Computed values

| Crystal | Case | Method | Remark | Nuclear quadrupole interaction constant C_Q(¹¹⁵In) [MHz] |
|---|---|---|---|---|
| amorphous InGaZnO4 | In atom (bonded to 6 O at 2.04 to 2.53 Å), defect-free, quenched sample 8 | LAK on r2SCAN geometries | such values missed their lab check, which had only other elements; a learned potential made the glass | -238 |